Within r²SCAN, a neutral I vacancy (site 2 of 2) in KNa2ScI6 [R3] (30-atom cell) is found to have a mean outward shift of the defect site's first shell of neighbours of 0.212 Å and a largest shift of a host atom of 0.617 Å.
Within GGA-PBEsol, a neutral missing Sb atom in trigonal ordered CaAuAs₀.₅Sb₀.₅ [P3m1] (supercell of 24 atoms) is found to have a mean outward shift of the defect site's first shell of neighbours of -0.843 Å and a largest shift of a host atom of 2.354 Å.
A neutral Ca-on-La antisite in tetragonal Ca₂La₂Ru [P4/mmm] (supercell of 30 atoms) was studied in r²SCAN, where its mean outward shift of the defect site's first shell of neighbours equals 0.248 Å and its largest shift of a host atom equals 0.248 Å.
Within r²SCAN, a neutral missing W atom in hexagonal HfNb₂WN₄ [P6̄m2] (supercell of 32 atoms) is found to have a mean outward shift of the defect site's first shell of neighbours of 0.096 Å and a largest shift of a host atom of 0.100 Å.
Within r²SCAN, a neutral missing In atom (next to 4 As) in tetragonal In₅GaP₄As₂ [P4̄m2] (supercell of 24 atoms) is found to have a mean outward shift of the defect site's first shell of neighbours of -0.200 Å and a largest shift of a host atom of 0.200 Å.
A neutral missing Se atom (site 1 of 3) in triclinic NaPSe₃ [P1̄] (supercell of 30 atoms) was studied in GGA-PBEsol, where its mean outward shift of the defect site's first shell of neighbours equals -0.043 Å and its largest shift of a host atom equals 0.622 Å.
Within GGA-PBEsol, a neutral O vacancy (4-fold site) in MgFeCo3O8 [R-3m] (26-atom cell) is found to have a mean outward shift of the defect site's first shell of neighbours of 0.041 Å and a largest shift of a host atom of 0.238 Å.
A neutral Cu-on-Si antisite (next to 4 Cu and 4 Zr) in tetragonal ZrNbCu₂Si₄ [P4mm] (supercell of 32 atoms) was studied in r²SCAN, where its mean outward shift of the defect site's first shell of neighbours equals 0.018 Å and its largest shift of a host atom equals 0.052 Å.